When an O atom (bonded to 3 In and 1 Zn; 2.53 Å from the defect) at interstitial H (charge -1; as a hydroxyl; nearest metals In at 2.6 Å, In at 2.7 Å, In at 3.0 Å, In at 3.0 Å and In at 3.1 Å) in amorphous In-Ga-Zn oxide (In:Ga:Zn = 3:1:2) is calculated with r2SCAN meta-GGA (remark: not checked against measurements; a learned potential made the glass; the structure isn't a minimum in HSE06; it may ionize in a larger cell; metals trap two of the electrons, and in HSE06 such forms are almost never as stable as charge +1; includes a lasting rearrangement of the glass; without the cell's charged background, about 0.2 eV higher per unit of positive charge; with the core hole its sign may differ), the initial-state O 1s binding-energy shift (relative to its element's mean in the defect-free film) is -0.05 eV and the initial-state O 1s binding-energy shift (relative to the same atom without the defect) is -0.69 eV.

When an O atom (bonded to 1 In, 1 Ga and 1 Zn; 3.27 Å from the defect) at an O vacancy holding one H (charge -1; as H on metal; the missing O was bonded to 1 Ga and 3 Zn; nearest metals Ga at 1.7 Å, Zn at 1.8 Å, Zn at 2.1 Å, Ga at 3.7 Å and In at 3.7 Å) in low-density a-InGaZnO4 (ρ = 4.75 g/cm³) is calculated with r2SCAN meta-GGA (remark: not checked against measurements; a learned potential made the glass; it may ionize in a larger cell; metals trap two of the electrons, and in HSE06 such forms are almost never as stable as charge +1; without the cell's charged background, about 0.2 eV higher per unit of positive charge; with the core hole its sign may differ), the initial-state O 1s binding-energy shift (relative to its element's mean in the defect-free film) is -0.42 eV and the initial-state O 1s binding-energy shift (relative to the same atom without the defect) is -0.33 eV.